Calculated properties

Within DD-PBE0 on HSE06 geometries, the N–Sb complex (N_i–Sb_Si) in silicon (charge +1, spin 1/2, about Cs symmetry, nucleus: Si with 4 Si at 2.34 to 2.36 Å, 5.7 Å from the atom with the most spin, mean of 2 alike) (remark: sensitive to the k-mesh; the isotropic part lacks core polarization) is found to have an isotropic ²⁹Si hyperfine parameter A_iso of -10.9 MHz and a ²⁹Si anisotropic HFCC A_aniso (A∥ = A_iso + 2A_aniso) of -1.17 MHz.